| Formula | Method | Remark | Incremental formation energy per atom of layer 1 vs. unstrained bulk metal (negative values indicate wetting) [eV] | ΔE per atom for adding monolayer 2 from unstrained bulk metal [eV] | ΔE per atom for adding monolayer 3 from unstrained bulk metal [eV] | Surface energy change Δγ at 1 ML, with the film metal referenced to its bulk [J/m²] | Mean adatom binding energy in the first ML, gas-phase atom reference (positive = bound) [eV] | Energy per film atom to move the first monolayer from on top of the substrate to just below its top layer [eV] |
|---|---|---|---|---|---|---|---|---|
| Al on Nb(110) in pseudomorphic registry | rev-vdW-DF2 | the same calculation in r2SCAN+rVV10 missed its lab check on wetting | -0.72 | -0.08 | 0.03 | -1.50 | 4.07 | 0.56 |
| pseudomorphic Al on Pt(111) | rev-vdW-DF2 | the same calculation in r2SCAN+rVV10 missed its lab check on wetting | -1.12 | -0.18 | 0.05 | -2.65 | 4.47 | -1.08 |